First-principles data

Formula & Space group & Case & Functional & Remark & Result \\
\hline
2H-MoTe2 & P63/mmc & Hf substituting for Mo, 1 in 8 & DFT-PBEsol & doubtful & theoretical gap between filled and empty levels 0.000 eV \\
Si₇Ge & Cm & - & GFN1-xTB (tight binding) & - & volume 22 Å³/atom \\
MgPd₂Ga & P6₃/mmc & neutral missing magnesium atom, 32-atom supercell, referenced to the pure elements & DFT-PBEsol & - & formation energy 2.6 eV \\
BaAs₂Te₂Se₆ & P1̄ & (1 1 0) face, slab thickness = 13.0 Å & DFT-r2SCAN & - & ionization energy 5.0 eV \\
Zr₂TiTe₆ & C2/m & isolated sheet, 1 monolayer & r²SCAN+D3(BJ) & - & formation energy -0.9 eV/atom \\
Mo₃Re₂S₇Te₃ & Cm & isolated sheet, 1 monolayer & r²SCAN+D3(BJ) & - & formation energy -0.5 eV/atom \\
Ta₂Mo₅ & R3̄m & (101̄1) face, slab thickness = 3.8 Å & DFT-PBEsol & - & work function 4.1 eV \\
Ta₃Ag₂ & I4/mmm & - & DFT-PBEsol & - & density of states within about 0.2 eV of the Fermi level 0.587 states/eV per atom; shear modulus (Hill average) 73.73 GPa; Young's modulus (Hill average) 194.7 GPa; elastic constant C11 248.5 GPa; elastic constant C12 167.4 GPa; elastic constant C13 137.2 GPa \\
LaSc2Al2 & P4/mbm & (100) surface, 4.3 Å film & DFT-r2SCAN & - & surface energy 1.4 J/m2 \\
CaPt₂Ga₂ & - & slab model of the (100) surface, roughly 8 angstroms thick, using the ordered phase's crystallographic axes, outermost calcium atoms replaced by strontium & DFT-PBEsol & - & work function 3.7 eV \\
TaPtAl & F4̄3m & - & r²SCAN+SOC & - & volume 18 Å³/atom \\
GdRuSi & P4/nmm & - & DFT-r2SCAN & - & density of states within about 0.2 eV of the Fermi level 0.541 states/eV per atom; spin polarisation near the Fermi level -14.04 %; largest spin moment on one atom 6.955 μB \\